Calculated properties

rev-vdW-DF2 gives the reaction SiH3Cl* → SiH2Cl* + H* on Ru/Si-terminated CsCl-type RuSi(110) (remark: not checked against measurements) a reaction energy at infinite separation of the adsorbed species of -0.01 eV.

PBEsol gives random vacancies on the Si sublattice of zirconium monosilicide (ZrSi) (space group No. 63) (6.2 per 100 lattice sites, or 12% of the Si sites) a theoretical density of 5.65 g/cc and a volume change relative to the perfect crystal with the same number of lattice sites (uncertainty at least 0.5 percentage points) of -1.4 %.